Task: estimate the r²SCAN ΔSCF on r²SCAN+rVV10 geometries result for an S atom (in F3S; bonded to 3 F, and to O of the surface) of reacted SF4 (split into F3S (on O) and F (on Al)) on clean (0001)-oriented α-Al2O3 surface (adsorbed at a surface density of 0.73 × 10¹⁴ per cm²) (remark: not checked against measurements; other products may be lower).
Answer: initial-state component of the S 2p3/2 binding energy shift with respect to S coordinated by 4 F atoms in gaseous SF4 -0.43 eV

Task: estimate the r²SCAN ΔSCF on r²SCAN+rVV10 geometries result for an S atom (in F4S, which has no bond to the surface; bonded to 4 F) of reacted SF6 (split into F4S (with no bond to the surface) and 2 × F (on Si)) on Si(100)-(2×1), with one F on each dimer atom (coverage 0.85 per nm²) (remark: not checked against measurements; other products may be lower).
Answer: initial-state component of the S 2p3/2 binding energy shift with respect to S coordinated by 6 F atoms in gaseous SF6 -2.38 eV